Computed values

Task: estimate the r²SCAN+rVV10 result for C14H8Cl2F4Hg2O2 (space group Cc, monoclinic).
Answer: cell volume per atom 12.3 Å³/atom